orthorhombic AuAg12Sn3 in #38, V_Ag^{×} (site 4 of 7), 32-atom cell by DFT-r2SCAN => mean density of states in a window of roughly ±0.4 eV centred on E_F 0.285 states/eV per atom
cubic ScTaRuIr in #216 by DFT-PBEsol => mean density of states in a window of roughly ±0.4 eV centred on E_F 0.818 states/eV per atom
monoclinic Sn3Ge2SiC2 in #6 by DFT-HSE06 => mean density of states in a window of roughly ±0.4 eV centred on E_F 0.159 states/eV per atom
monoclinic MgZnGa4O8 in #12, V_O^{×} (next to 3 Ga and 1 Mg), 28-atom cell, from the pure elements by r2SCAN+rVV10 => energy of formation 5.63 eV
tetragonal WPd12In3 in #123, V_Pd^{×} (site 2 of 5), 32-atom cell by r2SCAN+rVV10 => mean density of states in a window of roughly ±0.4 eV centred on E_F 0.446 states/eV per atom
rhombohedral Co4Pd2Ni in #160 by DFT-r2SCAN => mean density of states in a window of roughly ±0.4 eV centred on E_F 0.966 states/eV per atom, electron spin polarization in an energy window around E_F -68.44 %, largest local spin magnetic moment μ_spin 2.037 μ_B
Hf2ZrNbN4 in Pmm2, neutral Hf vacancy (site 1 of 2), 32-atom cell, from the pure elements by PET-OMAD-S (machine-learned potential) => energy of formation 2.37 eV
orthorhombic CaMg2Pt in #62, Li_Mg, 1 in 16 by DFT-PBEsol => mean density of states in a window of roughly ±0.4 eV centred on E_F 0.482 states/eV per atom